Compound & Space group & Functional & Result \\
\hline
As$_{2}$K$_{3}$Te$_{4}$ & C2/c, No. 15 & r²SCAN+rVV10 & principal EFG component V$_{zz}$ at the As site 4.32 ×10²¹ V/m²; EFG asymmetry parameter η at the As site 0.47; size of the As NMR quadrupolar coupling C$_{Q}$ 32.5 MHz; highest nuclear quadrupole resonance frequency of arsenic 16.8 MHz \\
CoIrMg & Imma, No. 74 & DFT-HSE06 & theoretical E$_{g}$ 0.0 eV \\
Al$_{5}$V$_{2}$Zr & I4/mmm, No. 139 & DFT-r2SCAN & formation enthalpy -0.4 eV atom⁻¹ \\
F$_{12}$Os$_{2}$Ra & P$\bar{1}$, No. 2 & DFT-HSE06 & theoretical E$_{g}$ 3.7 eV \\
MoV$_{6}$W & P4/mmm, No. 123 & DFT-r2SCAN & theoretical band gap including spin-orbit coupling 0.00 eV \\
AcF$_{6}$Y & P4$_{2}$/m, No. 84 & DFT-r2SCAN & E_above_hull 98 meV atom⁻¹; cohesion energy 6.05 eV atom⁻¹; mass per unit volume 5.88 g/cm^3; DFT+SOC formation energy -4.432 eV atom⁻¹ \\
CrNb3S6 & P6322 & DFT-r2SCAN & mean atoms-in-molecules (AIM) basin volume for Cr 9.9 Å^3; mean atoms-in-molecules (AIM) basin volume for Nb 13.2 Å^3; mean atoms-in-molecules (AIM) basin volume for S 21.2 Å^3 \\
CdB2O2(OH)4 & C2/c & DFT-r2SCAN & per-atom electron population of the occupied O(2p) states 5.0; occupied O 2p band center relative to the valence band maximum -3.19 eV \\
Ca$_{3}$GdSb$_{3}$ & Cc, No. 9 & r²SCAN+rVV10 & b-axis hole mass m$_{h}$,b 0.26 m_e; m$_{h}$* at 2° from [10$\bar{1}$] 0.35 m_e; m$_{h}$* at 8° from [101] 0.36 m_e \\
Pd16SbP5 & P-1 & DFT-r2SCAN & per-atom electron population of the occupied Pd(4d) states 9.2; Pd 4d-band center vs. E$_{F}$ (occupied states) -3.23 eV; per-atom electron population of the occupied Sb(5s) states 1.5; Sb 5s-band center vs. E$_{F}$ (occupied states) -10.51 eV; per-atom electron population of the occupied Sb(5p) states 3.3; Sb 5p-band center vs. E$_{F}$ (occupied states) -4.74 eV \\
C14H20O3S & C2 & r²SCAN+rVV10 & conduction-band density-of-states effective mass 6.8 m_e; effective density of states in the conduction band at 300 K 4.4e+20 cm^-3; ΔE to next CB 0.07 eV; hole effective mass 16 m_e; hole DOS effective mass 13 m_e; effective valence band density of states (300 K) 1.1e+21 cm^-3 \\
Br$_{2}$Cl$_{4}$PtTl$_{2}$ & I4/mmm, No. 139 & r²SCAN+rVV10 & Pt–Cl nearest-neighbor distance 2.33 Å; Pt–Br nearest-neighbor distance 2.47 Å; Tl–Br nearest-neighbor distance 3.48 Å \\
HfVIr & Imma & DFT-r2SCAN & size of the V NMR quadrupolar coupling C$_{Q}$ 3.67 MHz; highest nuclear quadrupole resonance frequency of vanadium 0.786 MHz \\
Dy$_{3}$CuSnS$_{7}$ & P6$_{3}$, hexagonal & DFT-r2SCAN & per-atom electron population of the occupied S(3p) states 4.7; occupied S 3p band center relative to the valence band maximum -2.68 eV \\
C$_{15}$H$_{16}$ClNO$_{2}$S & P$\bar{1}$, No. 2 & r²SCAN with spin–orbit coupling & VB spin splitting 0.00 meV; valence-band spin-splitting strength α$_{v}$ 0.00 eV Å; energy separation of the spin-split conduction bands 0.00 meV; spin-splitting parameter α of the conduction band 0.00 eV Å \\
MgScY & P4/nmm, No. 129 & DFT-r2SCAN & magnetic moment 0.0 μ_B/atom \\
BaMn2Ru4O11 & C2/c & r²SCAN+U & per-atom electron population of the occupied Ba(5p) states 5.9; Ba 5p-band center vs. E$_{F}$ (occupied states) -12.48 eV; per-atom electron population of the occupied Mn(3d) states 5.0; Mn 3d-band center vs. E$_{F}$ (occupied states) -3.91 eV; per-atom electron population of the occupied Ru(4d) states 6.0; Ru 4d-band center vs. E$_{F}$ (occupied states) -3.47 eV \\
PtRhY$_{2}$ & Amm2, No. 38 & DFT-r2SCAN & mean atoms-in-molecules (AIM) basin volume for Y 15.3 Å^3; mean atoms-in-molecules (AIM) basin volume for Rh 26.9 Å^3; mean atoms-in-molecules (AIM) basin volume for Pt 28.9 Å^3 \\
RhSeZr$_{3}$ & Cmcm, No. 63 & DFT-r2SCAN & interband ε$_{2}$ at 0.5 eV 51; interband ε$_{2}$ at 0.75 eV 49; interband ε$_{2}$ at 1 eV 29; interband ε$_{2}$ at 1.25 eV 29; interband ε$_{2}$ at 1.5 eV 28; interband ε$_{2}$ at 2 eV 17 \\
Ca2AgGa2 & P4/mbm & DFT-r2SCAN & principal EFG component V$_{zz}$ at the Ca site 2.40 ×10²¹ V/m²; EFG asymmetry parameter η at the Ca site 0.26; size of the Ca NMR quadrupolar coupling C$_{Q}$ 2.37 MHz; highest nuclear quadrupole resonance frequency of calcium 0.503 MHz; principal EFG component V$_{zz}$ at the Ag site 10.2 ×10²¹ V/m²; EFG asymmetry parameter η at the Ag site 0.00 \\
As$_{2}$MnO$_{6}$ & P$\bar{3}$1m, No. 162 & r²SCAN+U & electron effective mass m* 0.38 m_e \\
Cl$_{5}$HK$_{2}$Sn & Cmc2$_{1}$, No. 36 & r²SCAN+rVV10 & principal EFG component V$_{zz}$ at the Sn site -7.08 ×10²¹ V/m²; EFG asymmetry parameter η at the Sn site 0.35; principal EFG component V$_{zz}$ at the H site 2.20 ×10²¹ V/m²; EFG asymmetry parameter η at the H site 0.03; size of the H NMR quadrupolar coupling C$_{Q}$ 0.152 MHz; highest nuclear quadrupole resonance frequency of hydrogen 0.115 MHz \\
CsF$_{6}$KPd & P3m1, No. 156 & r²SCAN shifted to the HSE06 gap & refractive index at 589 nm (E ⊥ c) 1.65; refractive index n$_{c}$ at 589 nm 1.62 \\
Pt3Cu & Cmmm & DFT-r2SCAN & partial DOS of Pt 5d states at E$_{F}$ per eV and Pt atom 0.82; partial DOS of Cu 3d states at E$_{F}$ per eV and Cu atom 0.17 \\